Calculated properties

Co1 Se2 [Pbcn, #60] by r2SCAN → max. atomic moment 1.06 μB, saturation magnetic polarisation J_s 0.22 T, Fermi-level spin polarization magnitude 97 %, FM stabilisation energy against the most favourable competing order 52 meV per magnetic atom